According to r2SCAN+rVV10, Ta2WMoP4 [P-6m2, No. 187] has a density of states within about 0.2 eV of the Fermi level of 0.439 states/eV per atom.
At the r2SCAN meta-GGA level, the (100) surface of MoCo2Pt [I-4m2] (5.5 Å film) shows a density of states within about 0.2 eV of the Fermi level of 0.833 states/eV per atom, a spin polarisation near the Fermi level of -33.72 % and a largest spin moment on one atom of 1.997 μB.
According to BEEF-vdW, the (100) face of Pt4CuSn [C2/m, No. 12] (6.6 Å thin film) has a density of states within about 0.2 eV of the Fermi level of 0.705 states/eV per atom.
According to HSE06 hybrid DFT, VPd2Cu [P4/mmm, No. 123] has a density of states within about 0.2 eV of the Fermi level of 0.624 states/eV per atom.
At the mBEEF level, a film with its surfaces parallel to the (010) planes of TaRu (thickness ≈ 10 Å) shows a density of states within about 0.2 eV of the Fermi level of 0.861 states/eV per atom.
At the DFT (PBEsol) level, the (110) surface of Co3Ga2 [P4/mmm] (7.9 Å film) shows a density of states within about 0.2 eV of the Fermi level of 0.811 states/eV per atom, a spin polarisation near the Fermi level of -29.46 % and a largest spin moment on one atom of 1.839 μB.
According to GAM, the (101) face of Zr4TiZn [P4/mmm, No. 123] (12.0 Å thin film) has a density of states within about 0.2 eV of the Fermi level of 1.443 states/eV per atom.
At the HSEsol level, the (100) face of ScPd2Cu [I4/mmm, No. 139] (8.0 Å thin film) (remark: doubtful) shows a density of states within about 0.2 eV of the Fermi level of 0.370 states/eV per atom.
According to r2SCAN meta-GGA, the (010) surface of Ga5Ge [Cmmm] (6.0 Å film) (remark: doubtful) has a density of states within about 0.2 eV of the Fermi level of 0.509 states/eV per atom.
At the r2SCAN meta-GGA level, the (010) face of FeN2 [Pnnm, No. 58] (9.1 Å thin film) shows a density of states within about 0.2 eV of the Fermi level of 0.269 states/eV per atom, a spin polarisation near the Fermi level of -17.78 % and a largest spin moment on one atom of 2.273 μB.
At the HSE06 hybrid DFT level, the (001) face of Sr2PdIn2 [C2/m, No. 12] (11.0 Å thin film) (remark: doubtful) shows a density of states within about 0.2 eV of the Fermi level of 0.563 states/eV per atom.
According to WC, the (100) surface of Ta2NbGa2 [P4/mbm] (6.8 Å film) has a density of states within about 0.2 eV of the Fermi level of 0.820 states/eV per atom.